DFT results

[DFT (r2SCAN)] RbCu₄S₃ (rubidium copper sulfide) in P4/mmm (remark: doubtful): phonon resistivity ρph perpendicular to c at T = 300 K = 60.22 uOhm cm, ρph(300 K) along c = 505.2 uOhm cm, electron-phonon coupling strength λ = 0.289, conduction-electron mean free path at 300 K = 3.613 nm
[Stillinger-Weber (force field)] Cd2Zn3SeTe4 in R3m: cell volume per atom = 29 Å3/atom
[hybrid DFT (HSE06)] CdZn₂In₂O₆ (cadmium zinc indium oxide) in R3m, (112̄0) in-plane biaxial strain of -1.5%: lowest zone-center optical phonon frequency (negative if imaginary) = 43.91 cm-1
[DFT (r2SCAN)] IrAsTe in Pmn2₁, (100) in-plane biaxial strain of +1%: longest center-to-vertex distance in the As coordination polyhedron = 2.690 Å, (100) out-of-plane strain = -0.665 %
[MS-B86bl] ScTaN₂O in Pmc2₁, in the YTaN₂O lattice: theoretical minimum vertical band gap = 1.934 eV
[hybrid DFT (HSE06)] La₂MnO₄ (lanthanum manganese oxide) in I4/mmm, under 16 GPa: magnetization M = 0.0 μB per atom
[DFT (PBEsol)] Y₂S₂Se in Immm: cell volume per atom = 27 Å3/atom
[rVV10] Mg₂CdZnO₄ (magnesium cadmium zinc oxide) in Pmmm: directionally averaged hole effective mass (harmonic mean) = 0.841 mₑ, shear modulus (VRH average) = 72.50 GPa, Hill-averaged Young's modulus = 186.7 GPa, νH = 0.288, longitudinal wave velocity of the polycrystalline aggregate = 6.660 km/s